First-principles data

With PET-OMat-S (machine-learned potential), we obtain for the (101) surface of NiSe (P42/mnm) (9.3 Å film) a surface energy per unit area of 0.46 J/m².
Calculations on the (001) surface of Fe2GeO5 (Cmcm) (9.4 Å film) with DFT-HSE06 (remark: doubtful: it includes the strain energy of another functional's geometry) yield a surface energy per unit area of 1.46 J/m².
With DFT (LDA), we obtain for the (100) face of monoclinic Y₅SiSe₅ (C2/m, monoclinic) (thickness t = 12.1 Å) (remark: doubtful: it includes the strain energy of another functional's geometry) a surface energy per unit area of 1.44 J/m².
Calculations on the (0001) surface of Mg4Zn3 (P63/m) (4.6 Å film) with optB88-vdW (remark: doubtful: it includes the strain energy of another functional's geometry) yield a surface energy per unit area of 0.87 J/m².
With AM05, we obtain for the (100) surface of Sc2HfGe2 (P4/mbm) (7.1 Å film) (remark: doubtful: it includes the strain energy of another functional's geometry) a surface energy per unit area of 2.06 J/m².
Calculations on the (101̄0) face of hexagonal SrPd₂Al (P6₃/mmc, hexagonal) (thickness t = 7.5 Å) with DFT-PBEsol yield a surface energy per unit area of 1.33 J/m².
Calculations on the (100) face of orthorhombic ZrAuAl₂ (Cmcm, orthorhombic) (thickness t = 10.2 Å) with HISS (remark: doubtful: it includes the strain energy of another functional's geometry) yield a surface energy per unit area of 1.78 J/m².
With HISS, we obtain for the (010) surface of Ga3NPSb (Cm) (5.6 Å film) (remark: doubtful: it includes the strain energy of another functional's geometry) a surface energy per unit area of 0.64 J/m².
Calculations on the (010) surface of Hf4NbC2N3 (Cm) (9.0 Å film) with DFT-HSE06 (remark: doubtful: it includes the strain energy of another functional's geometry) yield a surface energy per unit area of 1.66 J/m².
With AM05, we obtain for the (10-10) surface of Ag5Se (P-62m) (17.5 Å film) (remark: doubtful: it includes the strain energy of another functional's geometry) a surface energy per unit area of 1.01 J/m².
With PET-OMat-S (machine-learned potential), we obtain for the (100) face of tetragonal BaAl₂Sn₂ (I4/mmm, tetragonal) (thickness t = 7.0 Å) a surface energy per unit area of 0.49 J/m².
With OFR2, we obtain for the (101) surface of CoNi4Si10 (I4/m) (9.1 Å film) (remark: doubtful: it includes the strain energy of another functional's geometry) a surface energy per unit area of 1.66 J/m².
With SCAN+rVV10, we obtain for the (0001) face of rhombohedral CoNi₂Al₄ (R3̄m, rhombohedral) (thickness t = 6.5 Å) (remark: doubtful: it includes the strain energy of another functional's geometry) a surface energy per unit area of 2.00 J/m².
Calculations on the (0001) face of trigonal Hf₆In₂N (P3̄m1, trigonal) (thickness t = 20.4 Å) with r2SCAN+SOC (remark: doubtful: it includes the strain energy of another functional's geometry) yield a surface energy per unit area of 1.88 J/m².
Calculations on the (010) face of monoclinic AgGaSTe (Cc, monoclinic) (thickness t = 8.4 Å) with DFT-r2SCAN yield a surface energy per unit area of 0.33 J/m².
Calculations on the (001) face of monoclinic Nb₂V₂C₃ (C2/m, monoclinic) (thickness t = 14.9 Å) with DFT-PBEsol yield a surface energy per unit area of 2.55 J/m².